At the r²SCAN+rVV10 level, an individual H atom on the (111) surface of Ag shows a shortest adatom–Ag bond length at the saddle point of the hop with the lowest activation energy of 1.83 angstrom, an elevation above the unadsorbed surface's outermost atom at the activated state of the easiest hop of 1.16 angstrom, a Bader partial charge at the lowest-barrier hop's transition state of -0.23 e and an adatom spin moment magnitude (Hirshfeld) at the lowest-barrier hopping saddle point of 0.00 Bohr magnetons.
At the r²SCAN+rVV10 level, a single adatom of Cu on the W(110) substrate capped with one pseudomorphic Ag layer (remark: the clean slab's structure differs between functionals; the added element's arrangement is assumed) shows a shortest adatom–Ag bond length at the saddle point of the hop with the lowest activation energy of 2.46 angstrom, an elevation above the unadsorbed surface's outermost atom at the activated state of the easiest hop of 1.91 angstrom, a Bader partial charge at the lowest-barrier hop's transition state of 0.04 e and an adatom spin moment magnitude (Hirshfeld) at the lowest-barrier hopping saddle point of 0.00 Bohr magnetons.